Computed values

Q: What does vdW-DF3-opt2 give for Na₂N₂Cl [C2/m]?
A: The V/N is 16.8 Å³ per atom.